Task: estimate the ωB97M-V/SMD//B3LYP-D4 with 12 explicit outer waters and a learned potential's vibrations result for the aqueous conversion of [InF(OH)(H2O)4]⁺ (octahedral, singlet) to [InF(OH)(H2O)5]⁺ (pentagonal bipyramidal, singlet) (balanced by liquid water) (remark: not checked against measurements; unsure by about 10 kJ/mol).
Answer: standard Gibbs energy change (ΔG°, 25 °C) 12.0 kJ/mol